First-principles data

With DFT (r2SCAN), we obtain for ordered Cs1.875Na0.125PdI2Cl4(10-1) in Cm a specific surface energy of 0.11 J m⁻².
Calculations on betaII-trilithium vanadate(230) with r²SCAN+U+rVV10 yield a specific surface energy of 0.68 J m⁻².
Calculations on the (100) surface of La3Bi5O12 in I-43m with DFT (r2SCAN) yield a specific surface energy of 0.72 J m⁻².
Calculations on the (211) surface of NiIrGa2 in Fm-3m (no spin) with r²SCAN+rVV10 yield a specific surface energy of 1.60 J m⁻².
Calculations on caesium hydroxide(010) in Cmc21 with DFT (r2SCAN) yield a specific surface energy of 0.11 J m⁻².
Calculations on Ge7 O16 Zr1(112) in C2 with DFT (PBEsol) yield a specific surface energy of 0.79 J m⁻².
Calculations on Be10 Ge3 Te16(221) in P-43n with r²SCAN+rVV10 (remark: may be polar) yield a specific surface energy of 0.65 J m⁻².
Calculations on the (210) surface of Mg3HgSe4 in Pm-3m with r²SCAN+rVV10 yield a specific surface energy of 0.62 J m⁻².
Calculations on In1 Ni4 Zr1(210) in F-43m with DFT (r2SCAN) yield a specific surface energy of 2.05 J m⁻².
Calculations on H4 Li2 O6 Te1(010) in C2/m with r²SCAN+rVV10 yield a specific surface energy of 0.45 J m⁻².
Calculations on the (112) surface of TiCoGa5 in P4/mmm (no spin) with r²SCAN+rVV10 yield a specific surface energy of 1.26 J m⁻².
With r²SCAN+rVV10, we obtain for dicesium oxalate(001) in P21/c a specific surface energy of 0.32 J m⁻².
Calculations on Ge1 Ru1(211) in Pm-3m with DFT (r2SCAN) yield a specific surface energy of 1.54 J m⁻².
Calculations on the (01-15) surface of Zr3Re5Os in R-3 with DFT (r2SCAN) yield a specific surface energy of 3.05 J m⁻².
Calculations on the (201) surface of RhAsSe in P213 with r²SCAN+rVV10 yield a specific surface energy of 1.65 J m⁻².
With DFT (r2SCAN), we obtain for the (112) surface of alpha-ZnP2 in P43212 a specific surface energy of 0.86 J m⁻².
With r²SCAN+rVV10, we obtain for Cr1 Rb3 Se4(001) in Pnma a specific surface energy of 0.30 J m⁻².
Calculations on Cd14 Ge1 Te16(010) in Pmm2 with r²SCAN+rVV10 (remark: perhaps lowered by a distortion) yield a specific surface energy of 0.41 J m⁻².
Calculations on Gd1 Na1 Pd14 S16(100) in C2 with DFT (r2SCAN) yield a specific surface energy of 0.83 J m⁻².
With DFT (r2SCAN), we obtain for alpha-trisilicon tetranitride(0001) a specific surface energy of 2.76 J m⁻². Measurements on Si3N4 (phase not stated) find a mean surface energy of 1.8 J/m² (clean powder surface).
Calculations on Co4 Mn3 Si1(101) in I4/mmm with DFT (r2SCAN) yield a specific surface energy of 2.68 J m⁻².
Calculations on trisodium orthovanadate(213) in I-42m with DFT (r2SCAN) (remark: perhaps lowered by a distortion) yield a specific surface energy of 0.70 J m⁻².
With DFT (r2SCAN), we obtain for C40 HfSn2(10-10) a specific surface energy of 1.20 J m⁻².
With r²SCAN+rVV10, we obtain for the (110) surface of K3BiO in C2/m a specific surface energy of 0.35 J m⁻².